Computed values

## Pb2(BO3)F [P63/m]
r2SCAN results
distance to the next valence band: 0.00 eV